Calculated properties

Rb2 Se2 Si1 Te2 Zn1 (No. 113) was studied in r2SCAN+rVV10, where its density equals 4.65 g/cm³ and its cohesive energy equals 3.20 eV/atom.

Within r2SCAN+rVV10, Au1 Ga1 Te2 (No. 122) is found to have a density of 7.29 g/cm³, an energy above competing phases of 32 meV/atom and a cohesive energy of 3.16 eV/atom.

Within DFT-r2SCAN, Ac1 K1 S2 (No. 166) is found to have a density of 4.39 g/cm³, an energy above competing phases of -98 meV/atom and a cohesive energy of 4.76 eV/atom.

Ba1 Ni1 O2 (No. 152) was studied in r2SCAN+U, where its density equals 5.69 g/cm³ and its energy above competing phases equals 52 meV/atom.

Within r2SCAN+rVV10, PbSn9O20 (P2/m) is found to have a density of 7.25 g/cm³, an energy above competing phases of 6 meV/atom and a cohesive energy of 4.90 eV/atom.

As8 Sc7 Zr1 (No. 225) was studied in DFT-r2SCAN, where its density equals 5.10 g/cm³, its energy above competing phases equals -2 meV/atom, its cohesive energy equals 5.12 eV/atom and its states at Fermi level equals 0.17 per eV per atom.

Within DFT-r2SCAN, Cd1 O3 Tl4 (No. 166) is found to have a density of 9.70 g/cm³, an energy above competing phases of 9 meV/atom and a cohesive energy of 3.04 eV/atom.

Al1 Cu1 Th1 (No. 194) was studied in DFT-r2SCAN, where its density equals 8.24 g/cm³, its energy above competing phases equals 79 meV/atom, its cohesive energy equals 4.77 eV/atom and its states at Fermi level equals 0.96 per eV per atom.